- R-niobia (space group #12): DFT-r2SCAN (remark: without LO-TO splitting) highest phonon wavenumber at q = 0 (without LO–TO splitting) 825 1/cm [observed: highest zone-centre phonon 995 cm⁻¹ (N, 298 K)]
- Li2MgSe2 (space group P-3m1): r2SCAN+rVV10 (remark: without LO-TO splitting) highest phonon wavenumber at q = 0 (without LO–TO splitting) 371 1/cm
- elpasolite Cs2NaLuF6: DFT-r2SCAN (remark: without LO-TO splitting) highest phonon wavenumber at q = 0 (without LO–TO splitting) 479 1/cm
- KMgBO3 (space group #12): r2SCAN+rVV10 (remark: without LO-TO splitting) highest phonon wavenumber at q = 0 (without LO–TO splitting) 1292 1/cm